Calculated properties

At the PBE level, rhombohedral Cu$_{2}$Cd$_{3}$P$_{10}$ (space group No. 160) (+1% [1$\bar{1}$00] uniaxial strain) shows an energy relative to the unstrained cell of 0.720 meV/atom and a uniaxial stress, positive in tension of 1.157 GPa.

According to PBE, trigonal TaNbN$_{2}$ (space group No. 150) has a density of states within about 0.4 eV of the Fermi level of 0.130 states/eV per atom.

At the HSE06@PBE level, monoclinic Hf$_{2}$SiN$_{4}$ (space group No. 9) shows a theoretical band gap of 3.54 eV.

According to PBEsol, monoclinic ScInO$_{3}$ (space group No. 12) has a hole mass (harmonic mean over directions) of 2.646 m_e.